Computed values

crystal; space group; system; functional; remark; result
adsorbed N(CH3)3 on Al-terminated Al3Ti(110); -; -; r2SCAN+rVV10//rev-vdW-DF2; the same calculation in rev-vdW-DF2 missed its lab check; "adsorption energy (negative if bound) -1.13 eV; formation energy (against CH4(g), NH3(g) and H2(g)) 1.83 eV"
isolated neutral Te–Ta diatomic system; -; lowest-lying state found, classical elastic scattering, repulsive part of the interaction, vs. relative kinetic energy; scalar-relativistic MP2; not checked against measurements; momentum-transfer cross section (at 100 eV) 5.70 Å²
attack of aqueous HF on Si(SiH3)(OH)2–H (molecular model of Si) with Si–H bond rupture; -; 3 additional explicit H₂O, etchant at 1 mol L⁻¹, associative reaction path; r2SCAN-D4/SMD//B3LYP-D4; this method missed its lab check; "Gibbs energy barrier at 25 °C (largest rise from the reactants or any minimum reached first) 46.7 kJ/mol; log10 of the Eyring rate per bond in s⁻¹ (25 °C, 1 mol/L of etchant) 4.6"
the gas-phase dissociative ionization e⁻ + Ni(CO)2(PF3) → Ni(CO)2 + PF3⁺ + 2 e⁻; -; -; B2GP-PLYP-D3(BJ)//ωB97X-D3(BJ); not checked against measurements; thermochemical threshold energy at 0 K 12.80 eV
OH-terminated amorphous SiO2 (4.1 OH nm⁻²); -; "reaction Ru(PhEt)(Et-chd) → Ru(PhEt)* + Et-chd (Ru(PhEt)(Et-chd) = (1-ethyl-1,4-cyclohexadiene)(ethylbenzene)ruthenium) at a full inhibitor layer of acetic acid (bound by AcOH + OH* → C2H3O2* + H2O; 3.4 per nm²), 1.45 nm² surface unit cell"; HSE06-D3(BJ)//r2SCAN+rVV10; "not checked against measurements; from a constrained structure, not a true saddle; one patch of a glass that a learned potential made; the constraint may raise the top; the slab has a lower form; the true top may be higher"; "transition-state energy (relative to the separated reactants) 2.27 eV; activation barrier (from the adsorbed state) 3.12 eV; shift of the transition-state energy by the inhibitor (inhibited less uninhibited surface, each at its best site) 1.91 eV"
InGaZnO4; P2/m; interstitial Zn, Ga and Zn ordered in rows, charge +2, on the In site with 6 O at 2.17 to 2.23 Å, atom: O with 2 Zn at 1.94 to 2.13 Å and 2 In at 2.19 Å, 1.9 Å from the defect; r2SCAN meta-GGA; metastable, as the same atoms form a lower defect; "Bader charge of O (ground state) -1.27 e; change in the Bader charge of O (from the perfect crystal) 0.01 e"
OH-terminated amorphous Al2O3 (7.2 OH nm⁻²); -; "reaction Mo(CO)6 → Mo(CO)5* + CO at a full inhibitor layer of isopropanol (bound by iPrOH + OH* → C3H7O* + H2O; 3.6 per nm²), 1.11 nm² surface unit cell"; rev-vdW-DF2//r2SCAN+rVV10; "not checked against measurements; a surface atom is drawn up, over an unknown barrier; from a constrained structure, not a true saddle; one patch of a glass that a learned potential made; the slab has a lower form"; "transition-state energy (relative to the separated reactants) 4.06 eV; activation barrier (from the adsorbed state) 4.38 eV"
[Ta(C4H2O4)(OH)3(H2O)] in water; -; "octahedral, singlet, ligand bound by 2 carboxyl O; ligand, in any protonation state: maleate"; B3LYP-D4/C-PCM with no outer waters; -; highest harmonic wavenumber 3820 cm-1
(0001) face of beta-Si3N4 carrying 6.0 NH2 sites and 6.0 NH sites per nm²; -; "band of the C-H stretch of CH3 bonded to N (mixed with the symmetric C-H stretch of CH3 bonded to N; the 3rd highest in wavenumber of 3 such; 2 modes per cell) at the reacting site after the step N-H* + Hf(NMe2)4 → N-Hf(NMe2)3* + HNMe2, 1.5 nm² supercell"; GGA-PBEsol; "such values missed their lab check in r2SCAN+rVV10; the product may have lower forms"; harmonic wavenumber (intensity-weighted mean) 2820 cm-1
amorphous In-Ga-Zn-O (In:Ga:Zn = 3:1:2); -; "O atom (bonded to 2 In and 1 Ga; 3.57 Å from the defect) at interstitial H (charge -1; as H on metal; nearest metals In at 1.7 Å, In at 3.1 Å, In at 3.3 Å, Ga at 3.6 Å and Zn at 3.7 Å)"; HSE06 on r2SCAN geometries; "such values missed their lab check; a learned potential made the glass; usually not the lowest form at this charge"; quadrupole coupling C_Q of ¹⁷O 6.42 MHz
abstraction of one CH3CH(CH2)CH3 ligand from Al(CH3CH(CH2)CH3)3Cl* by Rh(CO)2* to yield Al(CH3CH(CH2)CH3)2Cl* and Rh(CH3CH(CH2)CH3)(CO)2* on Al/Rh-terminated RhAl(110); -; -; harmonic transition-state theory on RPBE//rev-vdW-DF2; an adsorbate has partly split; log10 of the backward rate constant in s⁻¹ (300 °C, per site at unit coverages) 4.5
gas-phase atomization of SnI to Sn + I; -; -; r2SCAN-D4//ωB97X-D3(BJ); "not checked against measurements; an atom's spin-orbit lowering may be too small"; bond dissociation energy at 0 K 2.86 eV